First-principles data

HSE06 hybrid DFT run on (110) tetragonal WMn2Ga surface (P4/mmm), t_film = 4.2 Å (remark: doubtful: it includes the strain energy of another functional's geometry) finished: surface formation energy = 1.5 J m⁻²
r2SCAN meta-GGA run on CrIr3 (P63/mmc), (0001) surface, 6.4 Å film (remark: doubtful) finished: surface formation energy = 2.6 J m⁻²
SOGGA run on (110) orthorhombic Tl2Cu2SnSe4 surface (Fmm2), t_film = 8.0 Å (remark: doubtful: it includes the strain energy of another functional's geometry) finished: surface formation energy = 0.2 J m⁻²
SevenNet-0 (machine-learned potential) run on (001) tetragonal HfAgZn surface (P4/nmm), t_film = 10.7 Å finished: surface formation energy = 2.4 J m⁻²
HSE06 hybrid DFT run on (11-20) rhombohedral RhNiCu2 surface (R-3m), t_film = 5.1 Å (remark: doubtful: it includes the strain energy of another functional's geometry) finished: surface formation energy = 1.8 J m⁻²
PET-OMAD-S (machine-learned potential) run on (001) monoclinic Ti3V2N4 surface (C2/m), t_film = 6.2 Å finished: surface formation energy = 2.2 J m⁻²
optPBE-vdW run on (110) monoclinic V5Pd7 surface (C2/m), t_film = 10.3 Å (remark: doubtful: it includes the strain energy of another functional's geometry) finished: surface formation energy = 2.1 J m⁻²
r2SCAN meta-GGA run on (001) tetragonal IrPt surface (I4_1/amd), t_film = 11.6 Å finished: surface formation energy = 2.6 J m⁻²